| compound | space group | theory | reciprocal screening length [Å⁻¹] |
|---|---|---|---|
| rhombohedral SbSiTe₃ | R-3 | a fit to the RPA's screening (on r²SCAN's bands) | 1.15 |
| tetragonal K₂HgGeTe₄ | I-42m | a fit to the RPA's screening (on r²SCAN's bands) | 1.14 |
| triclinic Ga₄Al₂O₉ | P-1 | a fit to the RPA's screening (on r²SCAN's bands) | 1.45 |
| triclinic PtSi₃P₂ | P1 | a fit to the RPA's screening (on r²SCAN's bands) | 1.32 |
| KPrSiS4 | P21 | a fit to the RPA's screening (on r²SCAN's bands) | 1.23 |
| monoclinic Zn₂Si₂AsP₃ | C2 | a fit to the RPA's screening (on r²SCAN's bands) | 1.25 |
| Sc2TiO5 | Cmc21 | a fit to the RPA's screening (on r²SCAN's bands) | 1.39 |
| monoclinic Cu₂Ga₂Te₃S | C2 | a fit to the RPA's screening (on r²SCAN's bands) | 1.20 |
| BeCdSn2As4 | I-4 | a fit to the RPA's screening (on r²SCAN's bands) | 1.18 |
| orthorhombic Bi₂SiO₅ | Cmc2₁ | a fit to the RPA's screening (on r²SCAN's bands) | 1.34 |
| Ca4N2S | Cmcm | a fit to the RPA's screening (on r²SCAN's bands) | 1.29 |